{"compound": "Co₃Ti(100) surface", "space_group": "I4/mmm, #139", "system": "5.3 Å thick layer", "method": "TASK", "remark": "doubtful", "density of states within about 0.2 eV of the Fermi level [states/eV per atom]": 0.809, "spin polarisation near the Fermi level [%]": -41.21, "largest spin moment on one atom [μB]": 2.011}
{"compound": "Sc2TeS", "space_group": "R3m", "system": "(11-20) surface, 5.6 Å film", "method": "r²SCAN", "density of states within about 0.2 eV of the Fermi level [states/eV per atom]": 0.641}